Computed values

| formula | symmetry | system | experiment | method | result |
|---|---|---|---|---|---|
| orthorhombic Sc3BN | Imm2 | - | - | r²SCAN | largest atomic moment 0.11 μB; magnetisation 0.14 T; size of the spin polarisation at Fermi level 12 % |
| cubic TaTlO3 | Pm-3m | - | - | r2SCAN+rVV10, averaged at 300 K | mean hole mass 0.513 mₑ |
| SnHf2C MAX phase | P63/mmc | - | linear thermal expansion coefficient 8.1 10⁻⁶/K (211 MAX phase, polycrystal, dilatometry) | PBEsol, quasi-harmonic to first order | mean Grüneisen parameter at 300 K by PBEsol 1.51; thermal expansion along a at 300 K by PBEsol 8.1 10⁻⁶/K; thermal expansion along b at 300 K by PBEsol 8.1 10⁻⁶/K; thermal expansion along c at 300 K by PBEsol 5.5 10⁻⁶/K |
| triclinic TaLiOF4 | P1 | - | - | r²SCAN | calculated least direct gap 5.16 eV |
| RbPd2Bi2 | I4/mmm | - | - | r2SCAN+rVV10 | volume 27.6 Å³ per atom |
| rhombohedral TiCs2Ge3O9 | R32 | gap: G0W0 | - | the Bethe-Salpeter equation (on r2SCAN's bands, from G0W0's gap) | calculated photon energy of the first bright exciton (counted from G0W0's gap) 4.80 eV |
| monoclinic HgP4 | P2/m | - | - | HSE | calculated band gap 0.12 eV |
| rhombohedral ordered BSe0.25S0.75 | R-3m | - | - | HSE | calculated least direct gap 2.99 eV |